First-principles data

With LDA, we obtain for SrAg3AuSb2 in R3m a mean density of states in a window of roughly ±0.2 eV centred on EF of 0.177 states/eV per atom.
With LDA, we obtain for Hf2CO in R-3m a mean density of states in a window of roughly ±0.2 eV centred on EF of 0.253 states/eV per atom and an avg. Fermi velocity vF of 7.656 10⁵ m/s.
Calculations on Ag3As in Pmm2 with LDA yield a mean density of states in a window of roughly ±0.2 eV centred on EF of 0.304 states/eV per atom.
With SCAN, we obtain for ordered Zn0.5Cd0.5O in P4/mmm a mean density of states in a window of roughly ±0.2 eV centred on EF of 0.077 states/eV per atom.
Calculations on NbSiC2 in P3m1 with LDA yield a mean density of states in a window of roughly ±0.2 eV centred on EF of 0.269 states/eV per atom.
Calculations on Co2NBr in P3m1 with PBE (remark: doubtful) yield a mean density of states in a window of roughly ±0.2 eV centred on EF of 0.877 states/eV per atom, an avg. Fermi velocity vF of 1.771 10⁵ m/s, a spin polarisation of the electronic states near the Fermi level of -8.91 % and a largest local spin magnetic moment μ_spin of 1.636 μ_B.
With LDA, we obtain for MoGeSi in I4mm (under biaxial strain of +1% in the (001) plane) (remark: doubtful) a mean density of states in a window of roughly ±0.2 eV centred on EF of 0.143 states/eV per atom.
With r2SCAN+rVV10, we obtain for W2Pt in Fm-3m a mean density of states in a window of roughly ±0.2 eV centred on EF of 1.187 states/eV per atom and an avg. Fermi velocity vF of 4.324 10⁵ m/s.
Calculations on NbRh3 in Pm-3m with r2SCAN yield a mean density of states in a window of roughly ±0.2 eV centred on EF of 0.526 states/eV per atom, an avg. Fermi velocity vF of 5.549 10⁵ m/s, a G_Hill of 157.9 GPa, an E_Hill of 397.4 GPa, an elastic stiffness coefficient c11 of 430.4 GPa and an elastic stiffness coefficient c12 of 195.7 GPa.
Calculations on RuCo3Ge2Si2 in Cm (under biaxial strain of -1% in the (001) plane) with PBE yield a mean density of states in a window of roughly ±0.2 eV centred on EF of 0.606 states/eV per atom, a strain energy Es of 2.150 meV atom⁻¹ and a ⟨σ∥⟩ (tension positive) of -2.910 GPa.
Calculations on ordered Sn0.1Ge0.9 in Imm2 (at a pressure of 2 GPa) with PBE+D3 (remark: doubtful) yield a mean density of states in a window of roughly ±0.2 eV centred on EF of 0.028 states/eV per atom.
With PBEsol, we obtain for SnTiO2Se in Pmm2 (on the lattice of SnTiO2S) a mean density of states in a window of roughly ±0.2 eV centred on EF of 0.066 states/eV per atom.